Compound	System	Method	Remark	Quadrupole coupling C_Q of ⁷¹Ga [MHz]
amorphous multicomponent oxide with In, Ga and Zn cations in a mole ratio of 1:4:1	Ga atom (bonded to 4 O at 1.82 to 1.90 Å), no defects, quench #8	HSE06 on r2SCAN geometries	such values missed their lab check; a learned potential made the glass	-17.9